{"formula": "FePt4Ni3", "sg": "I4/mmm", "case": "(100) surface, 3.8 Å film", "xc": "PBEsol+DMFT", "largest long-lived d-shell local moment in the paramagnetic state [μB]": 2.995, "maximum instantaneous local moment of a d shell [μB]": 3.112}
{"formula": "Ge4S6TeSe", "case": "free-standing 2D crystal", "xc": "PET-OMat-S (machine-learned potential)", "ΔEf [eV per atom]": -0.15}
{"formula": "orthorhombic Pt3Pd2Fe4", "sg": "No. 42", "xc": "EAM (force field)", "modulus of rigidity (Hill average) [GPa]": 61.08, "aggregate Young's modulus Y (VRH) [GPa]": 167.1, "max. Γ phonon freq. (computed cell) [cm^-1]": 271.7, "Hill-averaged Poisson ratio": 0.368, "polycrystalline P-wave velocity [km/s]": 4.504, "transverse wave speed cT in a polycrystalline solid [km/s]": 2.058}
{"formula": "tetragonal CuAg3", "sg": "No. 123", "xc": "r2SCAN meta-GGA", "theoretical band-gap energy [eV]": 0.00}
{"formula": "rhombohedral Zn2Hg2MgS5", "sg": "No. 160", "case": "neutral S monovacancy (site 1 of 5), 30 atoms/cell", "xc": "r2SCAN0", "theoretical widest gap in the density of states around EF [eV]": 2.031, "theoretical HOMO-LUMO energy gap ΔEHL [eV]": 2.031}
{"formula": "tetragonal Ir2Zr2La", "sg": "No. 139", "case": "neutral La antisite on the Zr site, 25 atoms/cell", "xc": "HSEsol", "mean density of states in a window of roughly ±0.4 eV centred on EF [states/eV per atom]": 0.639}
{"formula": "hexagonal Zn2RuSi", "sg": "No. 194", "case": "(10-10) surface plane, slab thickness = 6.9 Å", "xc": "r2SCAN meta-GGA", "work function [eV]": 4.19}
{"formula": "SnFr2I4", "case": "(100)-oriented slab, roughly 9 angstroms thick, using the ordered phase's crystallographic axes, outermost iodine atoms replaced by chlorine", "xc": "HISS", "theoretical lowest direct bandgap [eV]": 2.055}
{"formula": "tetragonal Co3Fe5", "sg": "No. 123", "case": "neutral Fe antisite on the Co site (site 2 of 2), 32-atom supercell, Fe-rich conditions", "xc": "r2SCAN meta-GGA", "formation energy [eV]": -0.05}
{"formula": "orthorhombic Al5Ni2La", "sg": "No. 71", "case": "Mn on the Ni site, 1 out of 8", "xc": "DFT-LDA", "mean density of states in a window of roughly ±0.4 eV centred on EF [states/eV per atom]": 0.397, "spin polarisation near the Fermi level [%]": -8.12, "net spin magnetisation per cell [μB]": 1.949, "maximum local spin moment [μB]": 2.326}
{"formula": "orthorhombic Mo6W3NbTa2", "sg": "No. 71", "case": "(001) surface plane, slab thickness = 13.4 Å", "xc": "r2SCAN meta-GGA", "work function [eV]": 4.58}
{"formula": "monoclinic PdPt4Rh3", "sg": "No. 12", "case": "Ag on the Rh site (next to 8 Pt and 4 Rh), 1 out of 12", "xc": "r2SCAN meta-GGA", "substitution energy E_sub [eV]": 0.32}